First-principles data

Compound; Space group; Case; Theory; Remark; Energy of defect formation with the Fermi level at the gap centre [eV]; Favoured charge state with the Fermi energy at the middle of the band gap [e]
α-diarsenic triselenide; -; Mo replacing As (MoAs), at the 4e position coordinated by 3 Se atoms, mean bond length 2.43 Å, using elemental reservoirs; rev-vdW-DF2 with HSE06 band edges; "a lower state may be missing; not checked against measurements"; 1.35; 0.00
zinc-blende aluminum monophosphide; -; Sb replacing P (SbP), using elemental reference phases for the atomic chemical potentials; r2SCAN with HSE06 band edges; not checked against measurements; 1.60; 0.00
hexagonal La2O3; P-3m1; Nb on La's site, with the pure elements as reservoirs; rev-vdW-DF2 with HSE06 band edges; not checked against measurements; 2.16; 2
zinc-blende cadmium monosulfide; -; Mg replacing Cd (MgCd), using elemental reference phases for the atomic chemical potentials; rev-vdW-DF2 with HSE06 band edges; not checked against measurements; -1.70; 0.00
anatase titanium(IV) oxide; I41/amd; Zn in an interstitial position (Zn_i), using elemental reference phases for the atomic chemical potentials; r2SCAN with HSE06 band edges; "a lower state may be missing; not checked against measurements"; -2.06; 2
GaAl7N8; Cm; As on Al's site, an ordered alloy, on the 2a site with 4 N neighbours at a mean 1.90 Å, with the pure elements as reservoirs; rev-vdW-DF2 with HSE06 band edges; not checked against measurements; 5.55; 2
GeSi3; P-4m2; Cu in an interstitial position (Cu_i), ordered structure, atoms exchanged with the bulk elements; r2SCAN with HSE06 band edges; "a lower state may be missing; not checked against measurements"; 1.50; 1
CuAu-ordered GaAlAs2; P-4m2; In on Ga's site, an ordered alloy, with the pure elements as reservoirs; rev-vdW-DF2 with HSE06 band edges; not checked against measurements; 0.45; 0.00
h-BN; P63/mmc; Si on B's site, with the pure elements as reservoirs; r2SCAN+rVV10 with HSE06 band edges; "not converged with the cell's size; not checked against measurements"; 2.84; 1
alpha-gallium sesquioxide; -; W replacing Ga (WGa), using elemental reference phases for the atomic chemical potentials; r2SCAN with HSE06 band edges; not checked against measurements; -0.80; 3
alpha-aluminium trifluoride; -; Zn replacing Al (ZnAl), using elemental reference phases for the atomic chemical potentials; r2SCAN with HSE06 band edges; not checked against measurements; 5.91; -1
zinc-blende GeSi; -; Gd on Ge's site, with the pure elements as reservoirs; r2SCAN with HSE06 band edges; "not converged with the cell's size; the guest's 4f shell is frozen; not checked against measurements"; 2.22; -1
hafnium zirconate; P-1; Pb replacing Hf (PbHf), ordered structure, atoms exchanged with the bulk elements; r2SCAN with HSE06 band edges; not checked against measurements; 8.96; 0.00
monoclinic ZrO2; P21/c; Ni on Zr's site, with the pure elements as reservoirs; r2SCAN with HSE06 band edges; not checked against measurements; 8.79; -2
B-ditantalum pentoxide; -; Zn in an interstitial position (Zn_i), using elemental reference phases for the atomic chemical potentials; rev-vdW-DF2 with HSE06 band edges; "a lower state may be missing; not checked against measurements"; -1.33; 2
indium mononitride; -; Zn replacing In (ZnIn), using elemental reference phases for the atomic chemical potentials; r2SCAN with HSE06 band edges; "an unsure finite-size correction; not checked against measurements"; 1.90; -1